paratellurite (O2Te), at 600 K
functional: r2SCAN meta-GGA
cubic-to-harmonic force ratio in percent at classical thermal displacements: 22
four-phonon scattering as a percentage of all scattering of heat-carrying phonons: 14
Wigner coherence term as a percentage of total κL: 28